At the DFT-r2SCAN level, an O atom (bonded to 2 Ga and 1 Zn; 2.51 Å from the defect) at interstitial H (charge -1; as a hydroxyl; nearest metals Ga at 2.5 Å, Ga at 2.7 Å, In at 2.7 Å, Ga at 3.3 Å and Zn at 3.3 Å) in InGaZnO4 in a low-density amorphous state at 5.24 g/cm³ (remark: such values missed their lab check; a learned potential made the glass; metals trap two of the electrons, and in HSE06 such forms are almost never as stable as charge +1; includes a lasting rearrangement of the glass) shows a ¹⁷O C_Q of 6.39 MHz and a quadrupolar asymmetry parameter η_Q of 0.07.